Simulation summary

HSE06 gives N on O's site next to interstitial Cu in monoclinic HfO2 (P21/c) (charge +1, spin 1/2, on the O site with 3 Hf at a mean 2.08 Å, about C1 symmetry, nucleus: Hf with 6 O at 2.05 to 2.25 Å, 1 N at 2.10 Å and 1 Cu at 2.52 Å, 2.52 Å from the atom with the most spin) (remark: hardly checked against measurements for such a metal; the isotropic part lacks core polarization) an A$_{iso}$(¹⁷⁷Hf) of -6.86 MHz and a ¹⁷⁷Hf dipolar HFC A$_{dip}$ (A∥ = A$_{iso}$ + 2A_dip) of 0.27 MHz.